First-principles data

MEAM (force field) gives the (001) facet of tetragonal CrNi₄ (space group No. 87) (t_film = 5.2 Å) an E_surf of 1.9 J/m^2.
HISS predicts that the (110) surface of Hf5Rh4Cu (space group P4/mmm) (4.6 Å film) (remark: doubtful: it includes the strain energy of another functional's geometry) has an E_surf of 1.6 J/m^2.